r2SCAN+U predicts that MnTaO3F (Pc) has a largest atomic moment of 4.14 μB, a magnetisation of 0.00 T and a lead of parallel spins over the best other order of -13 meV per magnetic atom.